Simulation summary

interstitial H in amorphous In-Ga-Zn oxide (In:Ga:Zn = 4:1:1) (174-atom sample no. 3) was studied in DD-PBE0 + transition-state theory with r²SCAN prefactors (remark: a learned potential made the glass; the activation energy is too high, to judge by measurements), where its activation energy E<sub>a</sub> for diffusion of the defect with charge +1 between 100 and 400 °C equals 1.36 eV and its log D<sub>0</sub> (base 10, D<sub>0</sub> in cm²/s) from the Arrhenius relation D = D<sub>0</sub> exp(-E<sub>a</sub>/kT), q = +1, 100 to 400 °C equals -1.1.
ZnCl<sub>2</sub> + H<sub>2</sub>O<sub>2</sub> → Zn(OOH)Cl + HCl (gas-phase protonolysis) was studied in CCSD(T)//ωB97X-D3(BJ), where its Δ<sub>r</sub>H(298 K) equals 85.7 kJ mol⁻¹.
anatase-type SnO<sub>2</sub> was studied in PBEsol (remark: the same calculation in r2SCAN+rVV10 missed its lab check), where its low-frequency dielectric constant (at 0 K) equals 10.
Se on Ge's site at the I3 (T2) stacking fault on (0001) in Ge (P63/mmc) (charge 0) was studied in PBEsol on rescaled r²SCAN geometries (VASP) (remark: not checked against measurements), where its ΔE<sub>seg</sub> (site adjacent to the fault plane, nearest position, negative = segregation favored) equals 0.094 eV and its minimum segregation energy among sites near the fault, negative if attractive equals 0.047 eV.